{"compound": "CuSc2O", "space_group": "R3m", "system": "+3% biaxial strain in the (0001) plane, other dimensions held", "method": "DFT-HSE06", "lowest Γ-point phonon frequency excluding acoustic modes (imaginary reported as negative) [1/cm]": 135.6}
{"compound": "CoMo₄Nb", "space_group": "Cmm2", "system": "ε_biax = +2.4% in the (001) plane", "method": "DFT-r2SCAN", "lowest Γ-point phonon frequency excluding acoustic modes (imaginary reported as negative) [1/cm]": -47.70}
{"compound": "Au₂KP₂", "space_group": "I4/mmm", "method": "DFT-PBEsol", "lowest Γ-point phonon frequency excluding acoustic modes (imaginary reported as negative) [1/cm]": 35.14}
{"compound": "GaInSSe", "space_group": "P6₃mc", "method": "PET-MAD-S 1.6+D3(BJ) (machine-learned potential)", "lowest Γ-point phonon frequency excluding acoustic modes (imaginary reported as negative) [1/cm]": 19.66}
{"compound": "IrSi", "space_group": "P4/nmm", "method": "DFT (LDA)", "lowest Γ-point phonon frequency excluding acoustic modes (imaginary reported as negative) [1/cm]": 87.56}
{"compound": "AlGeO₃", "space_group": "P-31m", "method": "DFT-PBEsol", "lowest Γ-point phonon frequency excluding acoustic modes (imaginary reported as negative) [1/cm]": 191.8, "average high-frequency dielectric constant": 3.588, "n_avg (long-wavelength limit, mean over directions)": 1.894, "birefringence n∥ − n⊥ relative to the optic axis": 0.107}
{"compound": "C₂LiLuO₆", "space_group": "R-3", "method": "MACE-MPA-0 (machine-learned potential)", "lowest Γ-point phonon frequency excluding acoustic modes (imaginary reported as negative) [1/cm]": 104.2}
{"compound": "LaPd₂", "space_group": "Fd-3m", "method": "DFT-r2SCAN", "lowest Γ-point phonon frequency excluding acoustic modes (imaginary reported as negative) [1/cm]": 44.51}
{"compound": "Al₃Co₂Cu", "space_group": "P4/mmm", "method": "PET-OMat-S (machine-learned potential)", "lowest Γ-point phonon frequency excluding acoustic modes (imaginary reported as negative) [1/cm]": 126.9}
{"compound": "Cu₃Ru", "space_group": "Pm-3m", "method": "DFT (LDA)", "lowest Γ-point phonon frequency excluding acoustic modes (imaginary reported as negative) [1/cm]": 162.9}
{"compound": "CdCl₆RhTl", "space_group": "P312", "method": "DFT-PBEsol", "lowest Γ-point phonon frequency excluding acoustic modes (imaginary reported as negative) [1/cm]": 28.54, "average high-frequency dielectric constant": 4.269, "n_avg (long-wavelength limit, mean over directions)": 2.066}
{"compound": "B₄Mo₃", "space_group": "Immm", "method": "PET-OMat-S (machine-learned potential)", "lowest Γ-point phonon frequency excluding acoustic modes (imaginary reported as negative) [1/cm]": 122.0}